Calculated properties

- tetragonal Al2SbAs (space group P-4m2), O in an interstitial position, atomically ordered alloy, each species in equilibrium with its pure elemental phase: rev-vdW-DF2 with HSE06 band edges (remark: a lower state may be missing; not checked against measurements) formation energy with Fermi level in mid gap -2.60 eV, most stable charge with Fermi level in mid gap -1 e
- Al(CH3CH(CH2)CH3)3* → Al(CH3CH(CH2)CH3)2* + CH3CH(CH2)CH3* on Al/Sc-terminated Al3Sc(111) with 3.4 N(CH3)2 nm⁻² preadsorbed, slab area 2.03 × 10⁻¹⁴ cm² per cell: harmonic transition-state theory on RPBE//rev-vdW-DF2 (remark: the layer rearranges into a higher form than its reference, and a lower one may exist; the barrier may be far too high, as the top wasn't joined to the reactant; getting through the layer probably has a higher barrier; no saddle, as the path falls straight to the products; may be too fast, as any rise to the separated fragments isn't counted) log10 of the reaction probability per collision from the gas (300 °C, if the layer doesn't block it) -39.0
- silicon (Si), S substitutional, charge +1, spin 1/2, about Td symmetry, nucleus: Si with 4 Si at 2.34 to 2.37 Å, 2.34 Å from the atom with the most spin, mean of 12 alike: DD-PBE0 on HSE06 geometries net spin on the atom (in its Voronoi cell) 0.009 electrons
- hydroxylated monoclinic ZrO2(001), with 7.5 bridging OH per nm², surface Zr atom (bonded to 6 O, and to N of the adsorbate; 1.0 Å below the adsorbate-free surface's top heavy atom) beside the adsorbed product of the step O-H* + Zr(NMe2)4 → O-Zr(NMe2)3* + HNMe2, coverage 0.93 per nm²: PBEsol ΔSCF on r²SCAN+rVV10 geometries (remark: its lab check passed, but had no case like this; its calibration, in a metal, may not carry over; the product may have lower forms; less sure for a transition metal in a compound) core-level Zr 3d5/2 binding energy (from the vacuum level of the adsorbate-free surface, calibrated to one measured line) 186.10 eV
- A-type lanthanum oxide, substitutional Al impurity at the La site adjacent to a substitutional Sr impurity at the La site, charge -1, C1 but nearly Cs symmetry, local vibrational mode: the 3rd highest of 4: DFT (r2SCAN) share of the mode's kinetic energy (on the defect's Al) 0.42, share of the mode's kinetic energy (on an O 1.80 Å from the defect's Al, the higher in share of 2 such) 0.30, share of the mode's kinetic energy (on an O 1.80 Å from the defect's Al, the lower in share of 2 such) 0.21, angle of the motion from the c axis (for the defect's Al) 89 degrees
- a single Pd adatom on TiN(111), with a full layer of O in the places of the next N, unreacted with the surface: RPBE (remark: the same calculation in r2SCAN+rVV10 missed its lab check; an idealized termination) binding energy against the free atom (positive if bound) 0.85 eV
- hexagonal beryllium oxide (BeO) (space group P63mc), hexagonal wurtzite, tensile loading parallel to [0001], cell otherwise free to deform: DFT (r2SCAN) volume change (at 1% tensile strain) 0.7 %, volume change (at 2.5% tensile strain) 1.8 %, volume change (at 5% tensile strain) 3.8 %, volume change (at 7.5% tensile strain) 5.8 %, volume change (at 8.8% tensile strain) 6.9 %, volume change (at 10% tensile strain) 8.0 %
- hydroxylated monoclinic HfO2(001), with 7.6 bridging OH per nm², etch step *Hf + *OH + HF(g) + HF(g) → *Hf-F + HF(g) + H2O(g) (HF turning OH into H2O, with a second HF as the proton's relay), 1.06 nm² cell: r²SCAN+rVV10 (remark: not checked against measurements; no saddle was found; the barrier from the intact adsorbed state is unknown) activation barrier (from the start of the path) 0.00 eV